Simulation summary

Task: estimate the HSE06 on r²SCAN geometries result for an In atom (bonded to 5 O; to 6 O without the defect; 3.68 Å from the defect) at an O vacancy holding two H (charge +2; as one H on metal and a hydroxyl; the missing O was bonded to 1 In, 1 Ga and 2 Zn; nearest metals Ga at 1.8 Å, In at 2.1 Å, Zn at 2.4 Å, Zn at 2.5 Å and In at 3.5 Å) in amorphous InGaZnO4 (cooled at 270 K/ps) (remark: such values missed their lab check, which had only other elements; a learned potential made the glass; the sign means little, as η is near 1).
Answer: nuclear quadrupole interaction constant C_Q(¹¹⁵In) -223 MHz

Q: What does DFT (r2SCAN) give for an In atom (with a share of the trapped electrons; neighbours O at 2.08, 2.12 and 2.15 Å; nearest metal In at 2.77 Å; 4.23 Å from the defect) at interstitial H (charge -1; as a hydroxyl; nearest metals Ga at 2.5 Å, Zn at 2.7 Å, In at 2.8 Å, Ga at 3.4 Å and Zn at 3.6 Å) in a-In–Ga–Zn–O with cation ratio In:Ga:Zn = 1:1:4 (remark: such values missed their lab check, which had only other elements; a learned potential made the glass; metals trap two of the electrons, and in HSE06 such forms are almost never as stable as charge +1; includes a lasting rearrangement of the glass)?
A: The nuclear quadrupole interaction constant C_Q(¹¹⁵In) is -270 MHz and the EFG asymmetry parameter η is 0.45.

Task: estimate the DFT (r2SCAN) result for an In atom (bonded to 5 O and 1 H; to 6 O without the defect; 2.02 Å from the defect) at an O vacancy holding one H (charge -1; as H on metal; the missing O was bonded to 3 In and 1 Ga; nearest metals In at 2.0 Å, Ga at 2.1 Å, In at 2.2 Å, In at 2.4 Å and Ga at 3.2 Å) in amorphous In-Ga-O with In:Ga = 1:1 (remark: such values missed their lab check, which had only other elements; a learned potential made the glass; it may ionize in a larger cell; metals trap two of the electrons, and in HSE06 such forms are almost never as stable as charge +1).
Answer: nuclear quadrupole interaction constant C_Q(¹¹⁵In) -243 MHz and EFG asymmetry parameter η 0.40

Q: What does DFT (r2SCAN) give for an In atom (bonded to 5 O; 3.91 Å from the defect) at an O vacancy holding one H (charge +1; as H on metal; the missing O was bonded to 2 In and 1 Ga; nearest metals In at 2.0 Å, In at 2.4 Å, Ga at 2.4 Å, Ga at 3.2 Å and Zn at 3.5 Å) in amorphous In-Ga-Zn oxide (In:Ga:Zn = 3:1:2) (remark: such values missed their lab check, which had only other elements; a learned potential made the glass; the sign means little, as η is near 1)?
A: The nuclear quadrupole interaction constant C_Q(¹¹⁵In) is 141 MHz and the EFG asymmetry parameter η is 0.97.

Q: What does LAK on r²SCAN geometries give for an In atom (bonded to 5 O; 3.04 Å from the defect) at interstitial H (charge +1; as a hydroxyl; nearest metals Ga at 2.5 Å, Zn at 2.6 Å, In at 2.8 Å, In at 2.8 Å and In at 3.0 Å) in amorphous In-Ga-Zn oxide (In:Ga:Zn = 2:2:1) (remark: such values missed their lab check, which had only other elements; a learned potential made the glass; the sign means little, as η is near 1)?
A: The nuclear quadrupole interaction constant C_Q(¹¹⁵In) is -110 MHz.

Q: What does LAK on r²SCAN geometries give for an In atom (bonded to 5 O; 3.74 Å from the defect) at interstitial H (charge -1; as H on metal; nearest metals Zn at 1.6 Å, In at 1.8 Å, In at 3.0 Å, Ga at 3.2 Å and In at 3.2 Å) in a-In–Ga–Zn–O with cation ratio In:Ga:Zn = 4:1:1 (remark: such values missed their lab check, which had only other elements; a learned potential made the glass; usually not the lowest form at this charge)?
A: The nuclear quadrupole interaction constant C_Q(¹¹⁵In) is 316 MHz.

Task: estimate the HSE06 on r²SCAN geometries result for an In atom (bonded to 5 O and 1 H; to 5 O without the defect; 2.20 Å from the defect) at interstitial H (charge -1; as H on metal; nearest metals In at 1.8 Å, In at 2.2 Å, In at 2.5 Å, In at 3.0 Å and In at 3.2 Å) in amorphous In-Ga-O with In:Ga = 2:1 (remark: such values missed their lab check, which had only other elements; a learned potential made the glass; usually not the lowest form at this charge; includes a lasting rearrangement of the glass).
Answer: nuclear quadrupole interaction constant C_Q(¹¹⁵In) 148 MHz

Task: estimate the HSE06 on r²SCAN geometries result for an In atom (bonded to 5 O at 2.11 to 2.22 Å) in a-In–Ga–Zn–O with cation ratio In:Ga:Zn = 5:1:3 (defect-free, melt-quenched sample 1) (remark: such values missed their lab check, which had only other elements; a learned potential made the glass).
Answer: nuclear quadrupole interaction constant C_Q(¹¹⁵In) 189 MHz

Task: estimate the LAK on r²SCAN geometries result for an In atom (bonded to 5 O at 2.04 to 2.23 Å) in amorphous In-Zn-O with In:Zn = 1:1 (defect-free, melt-quenched sample 1) (remark: such values missed their lab check, which had only other elements; a learned potential made the glass).
Answer: nuclear quadrupole interaction constant C_Q(¹¹⁵In) -215 MHz

Q: What does HSE06 on r²SCAN geometries give for an In atom (bonded to 5 O; 2.63 Å from the defect) at interstitial H (charge +1; as a hydroxyl; nearest metals In at 2.6 Å, In at 2.7 Å, Zn at 2.9 Å, In at 2.9 Å and In at 3.1 Å) in a-In–Ga–Zn–O with cation ratio In:Ga:Zn = 3:1:1 (remark: such values missed their lab check, which had only other elements; a learned potential made the glass; the sign means little, as η is near 1)?
A: The nuclear quadrupole interaction constant C_Q(¹¹⁵In) is 223 MHz.

Q: What does r²SCAN with semicore states give for an In atom (bonded to 6 O at 2.11 to 2.24 Å) in amorphous-phase In$_2$O$_3$ (defect-free, melt-quenched sample 3) (remark: such values missed their lab check, which had only other elements; a learned potential made the glass)?
A: The nuclear quadrupole interaction constant C_Q(¹¹⁵In) is 114 MHz.

Q: What does DFT (r2SCAN) give for an In atom (bonded to 5 O; 2.21 Å from the defect) at an O vacancy (charge +2; the missing O was bonded to 2 In and 1 Zn; nearest metals In at 2.2 Å, Zn at 2.4 Å, In at 2.4 Å, In at 3.1 Å and Zn at 3.2 Å) in amorphous In-Ga-Zn oxide (In:Ga:Zn = 2:1:1) (remark: such values missed their lab check, which had only other elements; a learned potential made the glass)?
A: The nuclear quadrupole interaction constant C_Q(¹¹⁵In) is -307 MHz and the EFG asymmetry parameter η is 0.55.

Task: estimate the LAK on r²SCAN geometries result for an In atom (bonded to 5 O at 2.05 to 2.19 Å) in a-In–Ga–Zn–O with cation ratio In:Ga:Zn = 4:2:3 (defect-free, melt-quenched sample 6) (remark: such values missed their lab check, which had only other elements; a learned potential made the glass).
Answer: nuclear quadrupole interaction constant C_Q(¹¹⁵In) 229 MHz

Task: estimate the r²SCAN with semicore states result for an In atom (bonded to 6 O at 2.09 to 2.49 Å) in amorphous In-Ga-O with In:Ga = 1:2 (defect-free, melt-quenched sample 1) (remark: such values missed their lab check, which had only other elements; a learned potential made the glass).
Answer: nuclear quadrupole interaction constant C_Q(¹¹⁵In) -303 MHz

Task: estimate the DFT (r2SCAN) result for an In atom (bonded to 6 O; 3.58 Å from the defect) at an O vacancy (charge 0; the missing O was bonded to 3 In and 1 Zn; nearest metals In at 1.8 Å, Zn at 2.4 Å, In at 2.6 Å, In at 2.7 Å and In at 3.0 Å) in amorphous In-Zn-O with In:Zn = 5:1 (remark: such values missed their lab check, which had only other elements; a learned potential made the glass; it may ionize in a larger cell).
Answer: nuclear quadrupole interaction constant C_Q(¹¹⁵In) -182 MHz and EFG asymmetry parameter η 0.82

Task: estimate the LAK on r²SCAN geometries result for an In atom (bonded to 6 O; 3.54 Å from the defect) at an O vacancy holding one H (charge -1; as H on metal; the missing O was bonded to 4 In; nearest metals In at 2.2 Å, In at 2.2 Å, In at 2.2 Å, In at 2.3 Å and In at 3.6 Å) in a-In–Ga–Zn–O with cation ratio In:Ga:Zn = 10:1:1 (remark: such values missed their lab check, which had only other elements; a learned potential made the glass; it may ionize in a larger cell; metals trap two of the electrons, and in HSE06 such forms are almost never as stable as charge +1).
Answer: nuclear quadrupole interaction constant C_Q(¹¹⁵In) -225 MHz

Q: What does LAK on r²SCAN geometries give for an In atom (bonded to 5 O; to 6 O without the defect; 2.29 Å from the defect) at an O vacancy (charge +2; the missing O was bonded to 3 In and 1 Zn; nearest metals In at 2.1 Å, Zn at 2.1 Å, In at 2.3 Å, In at 2.7 Å and In at 3.3 Å) in a-In–Ga–Zn–O with cation ratio In:Ga:Zn = 2:1:2 (remark: such values missed their lab check, which had only other elements; a learned potential made the glass; the sign means little, as η is near 1)?
A: The nuclear quadrupole interaction constant C_Q(¹¹⁵In) is -121 MHz.

Q: What does DFT (r2SCAN) give for an In atom (bonded to 6 O; 3.71 Å from the defect) at an O vacancy holding one H (charge +1; as H on metal; the missing O was bonded to 3 In and 1 Ga; nearest metals In at 2.0 Å, In at 2.2 Å, In at 2.3 Å, Ga at 2.9 Å and In at 3.7 Å) in amorphous In-Ga oxide (In:Ga = 3:1) (remark: such values missed their lab check, which had only other elements; a learned potential made the glass)?
A: The nuclear quadrupole interaction constant C_Q(¹¹⁵In) is 97 MHz and the EFG asymmetry parameter η is 0.50.

Task: estimate the LAK on r²SCAN geometries result for an In atom (bonded to 5 O; 3.18 Å from the defect) at interstitial H (charge -1; as H on metal; nearest metals Ga at 1.6 Å, Ga at 2.9 Å, Ga at 3.1 Å, In at 3.2 Å and In at 3.2 Å) in amorphous In-Ga-Zn oxide (In:Ga:Zn = 1:4:1) (remark: such values missed their lab check, which had only other elements; a learned potential made the glass; usually not the lowest form at this charge; includes a lasting rearrangement of the glass).
Answer: nuclear quadrupole interaction constant C_Q(¹¹⁵In) -146 MHz

Q: What does DFT (r2SCAN) give for an In atom (with a share of the trapped electrons; neighbours O at 2.12, 2.12, 2.17 and 2.21 Å; nearest metal Ga at 2.83 Å; 1.94 Å from the defect) at an O vacancy (charge 0; the missing O was bonded to 1 In, 2 Ga and 1 Zn; nearest metals Ga at 1.5 Å, In at 1.9 Å, Zn at 2.0 Å, Ga at 2.4 Å and In at 3.2 Å) in a-In–Ga–Zn–O with cation ratio In:Ga:Zn = 2:1:3 (remark: such values missed their lab check, which had only other elements; a learned potential made the glass)?
A: The nuclear quadrupole interaction constant C_Q(¹¹⁵In) is 197 MHz and the EFG asymmetry parameter η is 0.40.

Q: What does DFT (r2SCAN) give for an In atom (bonded to 6 O; 3.52 Å from the defect) at interstitial H (charge -1; as a hydroxyl; nearest metals Ga at 2.4 Å, Zn at 2.6 Å, In at 2.7 Å, Ga at 2.8 Å and In at 2.9 Å) in amorphous In-Ga-Zn oxide (In:Ga:Zn = 3:2:1) (remark: such values missed their lab check, which had only other elements; a learned potential made the glass; it may ionize in a larger cell; metals trap two of the electrons, and in HSE06 such forms are almost never as stable as charge +1; the sign means little, as η is near 1)?
A: The nuclear quadrupole interaction constant C_Q(¹¹⁵In) is -274 MHz and the EFG asymmetry parameter η is 0.99.

Task: estimate the DFT (r2SCAN) result for an In atom (with a share of the trapped electrons; neighbours O at 2.16, 2.17, 2.19, 2.20 and 2.61 Å; nearest metal In at 2.96 Å; 3.96 Å from the defect) at an O vacancy holding one H (charge -1; as H on metal; the missing O was bonded to 1 In, 1 Ga and 2 Zn; nearest metals Zn at 1.9 Å, Zn at 1.9 Å, In at 2.5 Å, Ga at 2.9 Å and In at 3.4 Å) in a-In–Ga–Zn–O with cation ratio In:Ga:Zn = 1:1:2 (remark: such values missed their lab check, which had only other elements; a learned potential made the glass; it may ionize in a larger cell; metals trap two of the electrons, and in HSE06 such forms are almost never as stable as charge +1; includes a lasting rearrangement of the glass).
Answer: nuclear quadrupole interaction constant C_Q(¹¹⁵In) 147 MHz and EFG asymmetry parameter η 0.48